Computed values

## Mg₄CsB₃N₆ (C2/m, monoclinic)
r2SCAN meta-GGA results
calculated density: 2.75 g/cm3
decomposition energy (negative if stable): 52 meV per atom
cohesive energy per atom: 4.90 eV atom⁻¹

## Mo₂P (dimolybdenum phosphide) (Pnma, orthorhombic)
r2SCAN meta-GGA results
calculated density: 8.32 g/cm3
decomposition energy (negative if stable): 12 meV per atom
cohesive energy per atom: 5.34 eV atom⁻¹
N(EF): 0.47 per eV per atom

## BaMgSi4O10 (P4/ncc)
r2SCAN meta-GGA results
calculated density: 3.15 g/cm3
decomposition energy (negative if stable): 35 meV per atom
cohesive energy per atom: 6.25 eV atom⁻¹

## GaInAs₂ (Pmn2₁, orthorhombic)
r2SCAN+rVV10 results
calculated density: 5.52 g/cm3
decomposition energy (negative if stable): 15 meV per atom
cohesive energy per atom: 3.34 eV atom⁻¹

## Bi₃PbIn₄ (I4/mcm, tetragonal)
r2SCAN+rVV10 results
calculated density: 9.23 g/cm3
decomposition energy (negative if stable): 53 meV per atom
cohesive energy per atom: 2.64 eV atom⁻¹
N(EF): 0.41 per eV per atom

## NaAlO₂ (sodium aluminate) (I-42d, tetragonal)
r2SCAN meta-GGA results
calculated density: 2.81 g/cm3
decomposition energy (negative if stable): 13 meV per atom
experiment: NaAlO2 (Pna21): density = 2.69 g/cm³

## Ta₃AsO₁₀ (P1, triclinic)
r2SCAN meta-GGA results
calculated density: 8.24 g/cm3
decomposition energy (negative if stable): 88 meV per atom
cohesive energy per atom: 6.52 eV atom⁻¹

## Sn₂IrCa (Cmcm, orthorhombic)
rev-vdW-DF2 results
calculated density: 7.92 g/cm3
decomposition energy (negative if stable): 111 meV per atom
N(EF): 0.52 per eV per atom

## Pd₃Ir₇ (P-6m2, hexagonal), spin-unpolarized
r2SCAN meta-GGA results
calculated density: 19.21 g/cm3
cohesive energy per atom: 6.19 eV atom⁻¹
N(EF): 1.14 per eV per atom

## OsW₂N (P6₃/mmc, hexagonal)
r2SCAN meta-GGA results
calculated density: 18.98 g/cm3
decomposition energy (negative if stable): 84 meV per atom
cohesive energy per atom: 7.42 eV atom⁻¹
N(EF): 0.25 per eV per atom

## Ag₂SrSiS₄ (I222, orthorhombic)
r2SCAN+rVV10 results
calculated density: 4.43 g/cm3
decomposition energy (negative if stable): -14 meV per atom
cohesive energy per atom: 4.20 eV atom⁻¹
experiment: Ag2SrSiS4 (tetragonal, I-42m): density = 4.379 g/cm³ (X-ray density)

## TcTi₂Si₂ (P4/mbm, tetragonal)
r2SCAN meta-GGA results
calculated density: 5.75 g/cm3
decomposition energy (negative if stable): 59 meV per atom
cohesive energy per atom: 5.79 eV atom⁻¹
N(EF): 0.69 per eV per atom

## Mg₃₀CuBSe₃₂ (Cm, monoclinic)
HSEsol results
calculated density: 3.42 g/cm3
decomposition energy (negative if stable): 53 meV per atom

## CsHf6Zr3N12 (P31m)
GGA-PBEsol results
calculated density: 7.89 g/cm3
decomposition energy (negative if stable): 47 meV per atom
N(EF): 0.23 per eV per atom

## CsCl-type InRh
GGA-PBEsol results
calculated density: 11.15 g/cm3
decomposition energy (negative if stable): -44 meV per atom
N(EF): 0.70 per eV per atom

## Ni₁₂Li₂As₇ (P-6, hexagonal)
r2SCAN+rVV10 results
calculated density: 7.64 g/cm3
decomposition energy (negative if stable): -7 meV per atom
cohesive energy per atom: 4.35 eV atom⁻¹
N(EF): 0.55 per eV per atom

## LiCa₃ZnP₃O₁₂ (Cc, monoclinic)
r2SCAN meta-GGA results
calculated density: 3.30 g/cm3
decomposition energy (negative if stable): 28 meV per atom
cohesive energy per atom: 5.49 eV atom⁻¹

## CO₂TeF₆ (P-1, triclinic)
r2SCAN+rVV10 results
calculated density: 3.35 g/cm3
decomposition energy (negative if stable): 12 meV per atom
cohesive energy per atom: 4.07 eV atom⁻¹

## Co2Ni5Ga4Sb4 (R3m)
r2SCAN+rVV10 results
calculated density: 8.72 g/cm3
decomposition energy (negative if stable): 41 meV per atom
cohesive energy per atom: 4.12 eV atom⁻¹
N(EF): 0.45 per eV per atom

## Sc₂Te₃ (scandium(III) telluride) (C2/m, monoclinic)
r2SCAN+rVV10 results
calculated density: 5.26 g/cm3
cohesive energy per atom: 4.57 eV atom⁻¹
N(EF): 0.125 per eV per atom
experiment: Sc2Te3 (hexagonal): density = 5.29 g/cm³ (298 K); Sc2Te3 (phase not stated): cohesive energy = 4.38 eV per atom (heats of formation)

## GeS₂ (germanium disulfide) (I-43m, cubic)
r2SCAN+rVV10 results
calculated density: 2.61 g/cm3
decomposition energy (negative if stable): 40 meV per atom
cohesive energy per atom: 3.76 eV atom⁻¹
experiment: GeS2 (orthorhombic, Fdd2): density = 3.01 g/cm³; GeS2 (phase not stated): cohesive energy = 3.63 eV per atom (heats of formation)

## cubic BaSnO3 (Pm-3m)
r2SCAN meta-GGA results
calculated density: 7.16 g/cm3
decomposition energy (negative if stable): -36 meV per atom
cohesive energy per atom: 5.23 eV atom⁻¹
experiment: density = 7.24 g/cm³

## Ga₄Mn₃ (C2/m, monoclinic)
r2SCAN meta-GGA results
calculated density: 6.78 g/cm3
decomposition energy (negative if stable): 65 meV per atom
cohesive energy per atom: 3.15 eV atom⁻¹
N(EF): 0.41 per eV per atom

## YNiSn3 (I4/mmm)
r2SCAN meta-GGA results
calculated density: 7.24 g/cm3
cohesive energy per atom: 4.15 eV atom⁻¹
N(EF): 0.289 per eV per atom

## MnP₄O₁₁ (Cmme, orthorhombic)
r2SCAN+U+rVV10 results
calculated density: 2.44 g/cm3
decomposition energy (negative if stable): 111 meV per atom

## Zn₃HgSe₄ (P-43m, cubic)
r2SCAN+rVV10 results
calculated density: 6.18 g/cm3
decomposition energy (negative if stable): 20 meV per atom
cohesive energy per atom: 2.74 eV atom⁻¹

## Al₂InZnAsSe₄ (P1, triclinic)
r2SCAN+rVV10 results
calculated density: 4.64 g/cm3
decomposition energy (negative if stable): 28 meV per atom
cohesive energy per atom: 3.67 eV atom⁻¹

## RhRe (Pbcm, orthorhombic)
r2SCAN meta-GGA results
calculated density: 17.06 g/cm3
decomposition energy (negative if stable): 40 meV per atom
cohesive energy per atom: 6.57 eV atom⁻¹
N(EF): 0.66 per eV per atom

## BiBeO₅P (P2₁/c, monoclinic)
r2SCAN meta-GGA results
calculated density: 5.86 g/cm3
decomposition energy (negative if stable): 69 meV per atom
cohesive energy per atom: 5.18 eV atom⁻¹

## CuRbCs₂F₆ (Fm-3m, cubic)
r2SCAN+U results
calculated density: 4.64 g/cm3
decomposition energy (negative if stable): -36 meV per atom

## Ni₂₃Li₂O₂₄ (P2/m, monoclinic)
r2SCAN+U results
calculated density: 6.53 g/cm3
decomposition energy (negative if stable): 31 meV per atom

## Sc₃Ge₂N₄ (P-3m1, trigonal)
r2SCAN meta-GGA results
calculated density: 4.68 g/cm3
decomposition energy (negative if stable): 269 meV per atom
cohesive energy per atom: 5.55 eV atom⁻¹
N(EF): 0.21 per eV per atom